[HSE06+SOC] Si0.9375Sn0.0625/Si0.25Ge0.75 on Si0.25Ge0.75(001): conduction band offset E_c(Si₀.₂₅Ge₀.₇₅) − E_c(Si₀.₉₃₇₅Sn₀.₀₆₂₅) = 0.555 eV, valence band offset E_v(Si₀.₉₃₇₅Sn₀.₀₆₂₅) − E_v(Si₀.₂₅Ge₀.₇₅) = -0.334 eV, calculated E_g(Si₀.₉₃₇₅Sn₀.₀₆₂₅) = 0.704 eV, calculated E_g(Si₀.₂₅Ge₀.₇₅) = 0.925 eV
[HSE06+SOC] AlAs₁₋ₓSbₓ (x = 0.625)/InₓGa₁₋ₓAs (x = 0.5625) heterojunction on a (001) InP substrate: conduction band offset E_c(In₀.₅₆₂₅Ga₀.₄₃₇₅As) − E_c(AlAs₀.₃₇₅Sb₀.₆₂₅) = -0.922 eV, valence band offset E_v(AlAs₀.₃₇₅Sb₀.₆₂₅) − E_v(In₀.₅₆₂₅Ga₀.₄₃₇₅As) = 0.110 eV, calculated E_g(AlAs₀.₃₇₅Sb₀.₆₂₅) = 1.414 eV, calculated E_g(In₀.₅₆₂₅Ga₀.₄₃₇₅As) = 0.601 eV
[HSE06+SOC] AlAs₁₋ₓSbₓ (x = 0.625)/InAs₁₋ₓSbₓ (x = 0.4375) heterojunction on a (001) GaSb substrate (remark: a layer has next to no gap): conduction band offset E_c(InAs₀.₅₆₂₅Sb₀.₄₃₇₅) − E_c(AlAs₀.₃₇₅Sb₀.₆₂₅) = -0.910 eV, valence band offset E_v(AlAs₀.₃₇₅Sb₀.₆₂₅) − E_v(InAs₀.₅₆₂₅Sb₀.₄₃₇₅) = -0.378 eV, calculated E_g(AlAs₀.₃₇₅Sb₀.₆₂₅) = 1.326 eV, calculated E_g(InAs₀.₅₆₂₅Sb₀.₄₃₇₅) = 0.039 eV
[HSE06+SOC] HgₓZn₁₋ₓS (x = 0.5)/InₓAl₁₋ₓP (x = 0.375) heterojunction on a (110) GaAs substrate (remark: this method failed a lab check: barrier for electrons): conduction band offset E_c(In₀.₃₇₅Al₀.₆₂₅P) − E_c(Hg₀.₅Zn₀.₅S) = 0.934 eV
[HSE06+SOC] AlAs₁₋ₓSbₓ (x = 0.5)/In₀.₃₇₅Ga₀.₆₂₅As₀.₈₁₂₅Sb₀.₁₈₇₅ heterojunction on a (001) InP substrate: conduction band offset E_c(In₀.₃₇₅Ga₀.₆₂₅As₀.₈₁₂₅Sb₀.₁₈₇₅) − E_c(AlAs₀.₅Sb₀.₅) = -0.810 eV, valence band offset E_v(AlAs₀.₅Sb₀.₅) − E_v(In₀.₃₇₅Ga₀.₆₂₅As₀.₈₁₂₅Sb₀.₁₈₇₅) = -0.252 eV, calculated E_g(AlAs₀.₅Sb₀.₅) = 1.566 eV, calculated E_g(In₀.₃₇₅Ga₀.₆₂₅As₀.₈₁₂₅Sb₀.₁₈₇₅) = 0.505 eV
[HSE06+SOC] In0.375Ga0.625As/GaAs0.3125Sb0.6875 on InP(001): conduction band offset E_c(GaAs₀.₃₁₂₅Sb₀.₆₈₇₅) − E_c(In₀.₃₇₅Ga₀.₆₂₅As) = 0.562 eV, valence band offset E_v(In₀.₃₇₅Ga₀.₆₂₅As) − E_v(GaAs₀.₃₁₂₅Sb₀.₆₈₇₅) = -0.512 eV, calculated E_g(In₀.₃₇₅Ga₀.₆₂₅As) = 0.602 eV, calculated E_g(GaAs₀.₃₁₂₅Sb₀.₆₈₇₅) = 0.652 eV
[HSE06+SOC] AlAs₁₋ₓPₓ (x = 0.5625)/GaP₁₋ₓSbₓ (x = 0.3125) heterojunction on a (001) GaAs substrate: conduction band offset E_c(GaP₀.₆₈₇₅Sb₀.₃₁₂₅) − E_c(AlAs₀.₄₃₇₅P₀.₅₆₂₅) = 0.480 eV, valence band offset E_v(AlAs₀.₄₃₇₅P₀.₅₆₂₅) − E_v(GaP₀.₆₈₇₅Sb₀.₃₁₂₅) = -0.927 eV, calculated E_g(AlAs₀.₄₃₇₅P₀.₅₆₂₅) = 1.902 eV, calculated E_g(GaP₀.₆₈₇₅Sb₀.₃₁₂₅) = 1.456 eV
[HSE06+SOC] Si0.21875Ge0.78125/Si0.5Ge0.5 on Si0.5Ge0.5(001): conduction band offset E_c(Si₀.₅Ge₀.₅) − E_c(Si₀.₂₁₈₇₅Ge₀.₇₈₁₂₅) = -0.160 eV, valence band offset E_v(Si₀.₂₁₈₇₅Ge₀.₇₈₁₂₅) − E_v(Si₀.₅Ge₀.₅) = 0.297 eV, calculated E_g(Si₀.₂₁₈₇₅Ge₀.₇₈₁₂₅) = 0.832 eV, calculated E_g(Si₀.₅Ge₀.₅) = 0.968 eV
[HSE06+SOC] GaAs/ZnS₀.₆₂₅Se₀.₂₅Te₀.₁₂₅ heterojunction on a (110) GaAs substrate (remark: this method failed a lab check: barrier for electrons): conduction band offset E_c(ZnS₀.₆₂₅Se₀.₂₅Te₀.₁₂₅) − E_c(GaAs) = 0.039 eV
[HSE06+SOC] InₓGa₁₋ₓAs (x = 0.4375)/InₓAl₁₋ₓAs (x = 0.625) heterojunction on a (001) InP substrate: conduction band offset E_c(In₀.₆₂₅Al₀.₃₇₅As) − E_c(In₀.₄₃₇₅Ga₀.₅₆₂₅As) = 0.341 eV, valence band offset E_v(In₀.₄₃₇₅Ga₀.₅₆₂₅As) − E_v(In₀.₆₂₅Al₀.₃₇₅As) = 0.180 eV, calculated E_g(In₀.₄₃₇₅Ga₀.₅₆₂₅As) = 0.627 eV, calculated E_g(In₀.₆₂₅Al₀.₃₇₅As) = 1.149 eV
[HSE06+SOC] GaAs₁₋ₓSbₓ (x = 0.125)/GaAs heterojunction on a (110) Al₀.₈₁₂₅Ga₀.₁₈₇₅As substrate: conduction band offset E_c(GaAs) − E_c(GaAs₀.₈₇₅Sb₀.₁₂₅) = 0.004 eV, valence band offset E_v(GaAs₀.₈₇₅Sb₀.₁₂₅) − E_v(GaAs) = 0.207 eV, calculated E_g(GaAs₀.₈₇₅Sb₀.₁₂₅) = 1.060 eV, calculated E_g(GaAs) = 1.272 eV
[a dielectric-dependent hybrid+SOC] K₀.₅Ag₀.₅Ta₀.₅Nb₀.₅O₃/CaZrO₃ heterojunction on a (001) CaZrO₃ substrate (remark: this method failed a lab check: barrier for electrons): conduction band offset E_c(CaZrO₃) − E_c(K₀.₅Ag₀.₅Ta₀.₅Nb₀.₅O₃) = 2.364 eV
[HSE06+SOC] CdS0.6875Se0.0625Te0.25/Hg0.5625Cd0.4375Se on GaSb(001): conduction band offset E_c(Hg₀.₅₆₂₅Cd₀.₄₃₇₅Se) − E_c(CdS₀.₆₈₇₅Se₀.₀₆₂₅Te₀.₂₅) = -0.833 eV, valence band offset E_v(CdS₀.₆₈₇₅Se₀.₀₆₂₅Te₀.₂₅) − E_v(Hg₀.₅₆₂₅Cd₀.₄₃₇₅Se) = -0.178 eV, calculated E_g(CdS₀.₆₈₇₅Se₀.₀₆₂₅Te₀.₂₅) = 1.412 eV, calculated E_g(Hg₀.₅₆₂₅Cd₀.₄₃₇₅Se) = 0.401 eV
[HSE06+SOC] AlₓGa₁₋ₓAs (x = 0.8125)/InₓAl₁₋ₓAs (x = 0.0625) heterojunction on a (001) GaAs₀.₅₆₂₅P₀.₄₃₇₅ substrate: conduction band offset E_c(In₀.₀₆₂₅Al₀.₉₃₇₅As) − E_c(Al₀.₈₁₂₅Ga₀.₁₈₇₅As) = -0.084 eV, valence band offset E_v(Al₀.₈₁₂₅Ga₀.₁₈₇₅As) − E_v(In₀.₀₆₂₅Al₀.₉₃₇₅As) = 0.044 eV, calculated E_g(Al₀.₈₁₂₅Ga₀.₁₈₇₅As) = 1.817 eV, calculated E_g(In₀.₀₆₂₅Al₀.₉₃₇₅As) = 1.776 eV
[a dielectric-dependent hybrid+SOC] KₓNa₁₋ₓNbO₃ (x = 0.5)/KTaO₃ heterojunction on a (001) SrTiO₃ substrate (remark: this method failed a lab check: barrier for electrons): conduction band offset E_c(KTaO₃) − E_c(K₀.₅Na₀.₅NbO₃) = 0.570 eV
[HSE06+SOC] Si₁₋ₓGeₓ (x = 0.96875)/Si heterojunction on a (001) Si substrate: conduction band offset E_c(Si) − E_c(Si₀.₀₃₁₂₅Ge₀.₉₆₈₇₅) = -0.375 eV, valence band offset E_v(Si₀.₀₃₁₂₅Ge₀.₉₆₈₇₅) − E_v(Si) = 1.016 eV, calculated E_g(Si₀.₀₃₁₂₅Ge₀.₉₆₈₇₅) = 0.483 eV, calculated E_g(Si) = 1.123 eV
[HSE06+SOC] Si₀.₃₇₅Ge₀.₅₃₁₂₅Sn₀.₀₉₃₇₅/Si₁₋ₓGeₓ (x = 0.875) heterojunction on a (001) Ge substrate: conduction band offset E_c(Si₀.₁₂₅Ge₀.₈₇₅) − E_c(Si₀.₃₇₅Ge₀.₅₃₁₂₅Sn₀.₀₉₃₇₅) = 0.091 eV, valence band offset E_v(Si₀.₃₇₅Ge₀.₅₃₁₂₅Sn₀.₀₉₃₇₅) − E_v(Si₀.₁₂₅Ge₀.₈₇₅) = -0.062 eV, calculated E_g(Si₀.₃₇₅Ge₀.₅₃₁₂₅Sn₀.₀₉₃₇₅) = 0.783 eV, calculated E_g(Si₀.₁₂₅Ge₀.₈₇₅) = 0.811 eV
[HSE06+SOC] ZnS₁₋ₓTeₓ (x = 0.75)/Zn₀.₅Mg₀.₅S₀.₆₂₅Te₀.₃₇₅ heterojunction on a (001) ZnS₀.₂₅Te₀.₇₅ substrate: conduction band offset E_c(Zn₀.₅Mg₀.₅S₀.₆₂₅Te₀.₃₇₅) − E_c(ZnS₀.₂₅Te₀.₇₅) = -0.005 eV, valence band offset E_v(ZnS₀.₂₅Te₀.₇₅) − E_v(Zn₀.₅Mg₀.₅S₀.₆₂₅Te₀.₃₇₅) = 0.706 eV, calculated E_g(ZnS₀.₂₅Te₀.₇₅) = 1.820 eV, calculated E_g(Zn₀.₅Mg₀.₅S₀.₆₂₅Te₀.₃₇₅) = 2.520 eV
[HSE06+SOC] InₓGa₁₋ₓP (x = 0.4375)/AlAs₁₋ₓPₓ (x = 0.8125) heterojunction on a (001) Al₀.₁₂₅Ga₀.₈₇₅As substrate: conduction band offset E_c(AlAs₀.₁₈₇₅P₀.₈₁₂₅) − E_c(In₀.₄₃₇₅Ga₀.₅₆₂₅P) = -0.445 eV, valence band offset E_v(In₀.₄₃₇₅Ga₀.₅₆₂₅P) − E_v(AlAs₀.₁₈₇₅P₀.₈₁₂₅) = 0.347 eV, calculated E_g(In₀.₄₃₇₅Ga₀.₅₆₂₅P) = 1.949 eV, calculated E_g(AlAs₀.₁₈₇₅P₀.₈₁₂₅) = 1.851 eV
[a dielectric-dependent hybrid+SOC] SrTiO₃/LaAlO₃ heterojunction on a (001) LaAlO₃ substrate (remark: this method failed a lab check: barrier for electrons): conduction band offset E_c(LaAlO₃) − E_c(SrTiO₃) = 1.863 eV
[HSE06+SOC] InₓAl₁₋ₓAs (x = 0.0625)/Al₀.₆₈₇₅Ga₀.₃₁₂₅As₀.₉₃₇₅P₀.₀₆₂₅ heterojunction on a (001) GaAs substrate: conduction band offset E_c(Al₀.₆₈₇₅Ga₀.₃₁₂₅As₀.₉₃₇₅P₀.₀₆₂₅) − E_c(In₀.₀₆₂₅Al₀.₉₃₇₅As) = 0.126 eV, valence band offset E_v(In₀.₀₆₂₅Al₀.₉₃₇₅As) − E_v(Al₀.₆₈₇₅Ga₀.₃₁₂₅As₀.₉₃₇₅P₀.₀₆₂₅) = -0.092 eV, calculated E_g(In₀.₀₆₂₅Al₀.₉₃₇₅As) = 1.923 eV, calculated E_g(Al₀.₆₈₇₅Ga₀.₃₁₂₅As₀.₉₃₇₅P₀.₀₆₂₅) = 1.957 eV
[HSE06+SOC] AlAs0.0625P0.9375/Al0.5625Ga0.4375P0.875Sb0.125 on AlAs0.0625P0.9375(001): conduction band offset E_c(Al₀.₅₆₂₅Ga₀.₄₃₇₅P₀.₈₇₅Sb₀.₁₂₅) − E_c(AlAs₀.₀₆₂₅P₀.₉₃₇₅) = 0.202 eV, valence band offset E_v(AlAs₀.₀₆₂₅P₀.₉₃₇₅) − E_v(Al₀.₅₆₂₅Ga₀.₄₃₇₅P₀.₈₇₅Sb₀.₁₂₅) = -0.728 eV, calculated E_g(AlAs₀.₀₆₂₅P₀.₉₃₇₅) = 2.207 eV, calculated E_g(Al₀.₅₆₂₅Ga₀.₄₃₇₅P₀.₈₇₅Sb₀.₁₂₅) = 1.681 eV
[HSE06+SOC] ZnₓCd₁₋ₓSe (x = 0.5625)/MgSe₁₋ₓTeₓ (x = 0.0625) heterojunction on a (110) InP substrate: conduction band offset E_c(MgSe₀.₉₃₇₅Te₀.₀₆₂₅) − E_c(Zn₀.₅₆₂₅Cd₀.₄₃₇₅Se) = 0.926 eV, valence band offset E_v(Zn₀.₅₆₂₅Cd₀.₄₃₇₅Se) − E_v(MgSe₀.₉₃₇₅Te₀.₀₆₂₅) = 0.512 eV, calculated E_g(Zn₀.₅₆₂₅Cd₀.₄₃₇₅Se) = 1.759 eV, calculated E_g(MgSe₀.₉₃₇₅Te₀.₀₆₂₅) = 3.198 eV
[a dielectric-dependent hybrid+SOC] LaScO₃/PbZrₓHf₁₋ₓO₃ (x = 0.5) heterojunction on a (001) PbZr₀.₅Hf₀.₅O₃ substrate (remark: this method failed a lab check: barrier for electrons): conduction band offset E_c(PbZr₀.₅Hf₀.₅O₃) − E_c(LaScO₃) = -1.790 eV
[HSE06+SOC] Si₁₋ₓGeₓ (x = 0.21875)/Si₁₋ₓSnₓ (x = 0.03125) heterojunction on a (001) Si₀.₉₆₈₇₅Sn₀.₀₃₁₂₅ substrate: conduction band offset E_c(Si₀.₉₆₈₇₅Sn₀.₀₃₁₂₅) − E_c(Si₀.₇₈₁₂₅Ge₀.₂₁₈₇₅) = -0.096 eV, valence band offset E_v(Si₀.₇₈₁₂₅Ge₀.₂₁₈₇₅) − E_v(Si₀.₉₆₈₇₅Sn₀.₀₃₁₂₅) = 0.092 eV, calculated E_g(Si₀.₇₈₁₂₅Ge₀.₂₁₈₇₅) = 1.031 eV, calculated E_g(Si₀.₉₆₈₇₅Sn₀.₀₃₁₂₅) = 1.027 eV
[HSE06+SOC] AlₓGa₁₋ₓSb (x = 0.8125)/AlSb heterojunction on a (001) InAs₀.₈₁₂₅Sb₀.₁₈₇₅ substrate: conduction band offset E_c(AlSb) − E_c(Al₀.₈₁₂₅Ga₀.₁₈₇₅Sb) = 0.016 eV, valence band offset E_v(Al₀.₈₁₂₅Ga₀.₁₈₇₅Sb) − E_v(AlSb) = 0.097 eV, calculated E_g(Al₀.₈₁₂₅Ga₀.₁₈₇₅Sb) = 1.423 eV, calculated E_g(AlSb) = 1.536 eV
[HSE06+SOC] HgₓZn₁₋ₓSe (x = 0.0625)/HgₓMg₁₋ₓS (x = 0.1875) heterojunction on a (001) ZnSe substrate: conduction band offset E_c(Hg₀.₁₈₇₅Mg₀.₈₁₂₅S) − E_c(Hg₀.₀₆₂₅Zn₀.₉₃₇₅Se) = -0.030 eV, valence band offset E_v(Hg₀.₀₆₂₅Zn₀.₉₃₇₅Se) − E_v(Hg₀.₁₈₇₅Mg₀.₈₁₂₅S) = 1.151 eV, calculated E_g(Hg₀.₀₆₂₅Zn₀.₉₃₇₅Se) = 2.073 eV, calculated E_g(Hg₀.₁₈₇₅Mg₀.₈₁₂₅S) = 3.194 eV
[HSE06+SOC] GaAs₁₋ₓSbₓ (x = 0.125)/GaAs₁₋ₓSbₓ (x = 0.25) heterojunction on a (001) GaAs substrate: conduction band offset E_c(GaAs₀.₇₅Sb₀.₂₅) − E_c(GaAs₀.₈₇₅Sb₀.₁₂₅) = 0.055 eV, valence band offset E_v(GaAs₀.₈₇₅Sb₀.₁₂₅) − E_v(GaAs₀.₇₅Sb₀.₂₅) = -0.170 eV, calculated E_g(GaAs₀.₈₇₅Sb₀.₁₂₅) = 1.057 eV, calculated E_g(GaAs₀.₇₅Sb₀.₂₅) = 0.941 eV
[a dielectric-dependent hybrid+SOC] KTaO₃/KNbO₃ heterojunction on a (001) KNbO₃ substrate (remark: this method failed a lab check: barrier for electrons): conduction band offset E_c(KNbO₃) − E_c(KTaO₃) = -0.661 eV
[HSE06+SOC] InₓGa₁₋ₓAs (x = 0.375)/In₀.₀₆₂₅Al₀.₉₃₇₅As₀.₆₂₅Sb₀.₃₇₅ heterojunction on a (001) InP substrate: conduction band offset E_c(In₀.₀₆₂₅Al₀.₉₃₇₅As₀.₆₂₅Sb₀.₃₇₅) − E_c(In₀.₃₇₅Ga₀.₆₂₅As) = 0.831 eV, valence band offset E_v(In₀.₃₇₅Ga₀.₆₂₅As) − E_v(In₀.₀₆₂₅Al₀.₉₃₇₅As₀.₆₂₅Sb₀.₃₇₅) = 0.120 eV, calculated E_g(In₀.₃₇₅Ga₀.₆₂₅As) = 0.602 eV, calculated E_g(In₀.₀₆₂₅Al₀.₉₃₇₅As₀.₆₂₅Sb₀.₃₇₅) = 1.553 eV
[a dielectric-dependent hybrid+SOC] SrHfO₃/KTaₓNb₁₋ₓO₃ (x = 0.25) heterojunction on a (001) SrHfO₃ substrate (remark: this method failed a lab check: barrier for electrons): conduction band offset E_c(KTa₀.₂₅Nb₀.₇₅O₃) − E_c(SrHfO₃) = -2.903 eV
[HSE06+SOC] Si₁₋ₓSnₓ (x = 0.0625)/Si₁₋ₓGeₓ (x = 0.25) heterojunction on a (001) Si substrate: conduction band offset E_c(Si₀.₇₅Ge₀.₂₅) − E_c(Si₀.₉₃₇₅Sn₀.₀₆₂₅) = 0.099 eV, valence band offset E_v(Si₀.₉₃₇₅Sn₀.₀₆₂₅) − E_v(Si₀.₇₅Ge₀.₂₅) = -0.009 eV, calculated E_g(Si₀.₉₃₇₅Sn₀.₀₆₂₅) = 0.846 eV, calculated E_g(Si₀.₇₅Ge₀.₂₅) = 0.935 eV